{"formula": "spinel nickel germanate (1 1 1)", "case": "terminated by a half layer of Ni over 4 O", "xc": "r²SCAN+U", "vertical relaxation of surface nickel (negative towards the centre of the slab) [Å]": -0.44}
{"formula": "diamond-cubic Ge", "sg": "Fd-3m", "case": "Al on Ge's site next to Si on Ge's site", "xc": "hybrid DFT (HSE06)", "binding energy (EF at the VBM, energy released on pairing) [eV]": -0.04, "binding energy (EF at midgap, energy released on pairing) [eV]": -0.04, "binding energy (EF at the CBM, energy released on pairing) [eV]": -0.04, "binding energy (neutral defects, energy released on pairing) [eV]": -0.04}
{"formula": "Ba5V1.25Co3.75O14", "sg": "C2/m, monoclinic", "case": "randomly mixed alloy", "xc": "r²SCAN+U", "remark": "The cell didn't keep the structure that is given, since the atoms of one kind of site moved 0.35 Å together, so its values are those of a distorted form", "⟨V–O⟩ bond length [Å]": 1.86, "⟨Co–O⟩ bond length [Å]": 1.91}
{"formula": "Au3ScO6", "sg": "P-1, triclinic", "case": "Mg at the Sc position (Mg_Sc), reservoirs: phases into which the host would decompose", "xc": "r²SCAN with HSE06 band edges", "remark": "further charges may be stable", "defect formation energy at the valence band maximum (q = 0) [eV]": 0.92, "defect formation energy at the valence band maximum (q = -1) [eV]": 1.28}